{"compound": "Nb₄Mo₃Cr", "space_group": "P4/mmm", "system": "(110) face, 11.2 Å film", "method": "HSE12", "computed band gap Eg [eV]": 0.0}
{"compound": "BaRhIn2", "space_group": "Cmcm", "system": "(001) surface, 4.0 Å film", "method": "rMS-RPBEl", "computed band gap Eg [eV]": 0.0}
{"compound": "AuNiSb", "space_group": "F-43m", "system": "(110) surface, 8.5 Å film", "method": "LDA", "computed band gap Eg [eV]": 0.0}
{"compound": "CoNiSi", "space_group": "Pnma", "system": "(110) face, 8.8 Å film", "method": "HSE", "computed band gap Eg [eV]": 0.0}
{"compound": "MoIr₂", "space_group": "I4₁/amd", "method": "HSE", "computed band gap Eg [eV]": 0.0}
{"compound": "SrMgPd2Ga", "space_group": "I-4m2", "system": "(100) surface, 6.3 Å film", "method": "r²SCAN", "computed band gap Eg [eV]": 0.0}
{"compound": "SrAg2SbAs", "space_group": "P4/nmm", "system": "(100) surface, 11.5 Å film", "method": "MS1", "computed band gap Eg [eV]": 0.0}
{"compound": "TiSi", "space_group": "Cmmm", "system": "(100) surface, 5.4 Å film", "experiment": "bulk TiSi (Pnma): band gap = 0 eV (metallic, no gap)", "method": "HSE", "computed band gap Eg [eV]": 0.0}
{"compound": "Sr₃PdCu", "system": "(010) slab, about 8 Å thick (on the ordered crystal's own axes), with Ba for the outermost Sr", "method": "MS-PBEl", "computed band gap Eg [eV]": 0.0}
{"compound": "ZrOTe", "space_group": "Cmc2₁", "method": "HSE06+D3(BJ)", "computed band gap Eg [eV]": 0.0}
{"compound": "Au5Sn2Sb2", "space_group": "C2/m", "system": "(010) surface, 4.4 Å film", "method": "GGA-PBEsol", "computed band gap Eg [eV]": 0.0}
{"compound": "Au₄InGa₂", "space_group": "R3̄m", "system": "(101̄1) face, 3.6 Å film", "method": "HISS", "computed band gap Eg [eV]": 0.0}